First-principles data

- amorphous SiO2 surface with 4.1 OH groups per nm², band of the antisymmetric Si-O stretch of O bonded to two Si (one mode per cell) at the reacting site before the step O-H* + O-SiH3* → (O)2SiH2* + H2 (earlier: SiH3(NiPr2) binds at O-H and loses NiPr2 as HNiPr2), cell area 1.5 nm²: r2SCAN+rVV10 (remark: not checked against measurements; one small patch, and a learned potential made the glass) out-of-plane IR intensity per cell 28 km/mol
- (2×1) reconstruction of clean Si(001), band of the wag of GeH2 bonded to two Ge (one mode per cell) at the reacting site after the step Ge2H6(g) → Ge2H5* + H* (at the two atoms of one dimer (bare Si and bare Ge)), cell area 2.4 nm²: rev-vdW-DF2 (remark: not checked against measurements; the product may have lower forms) out-of-plane IR intensity per cell 5.6 km/mol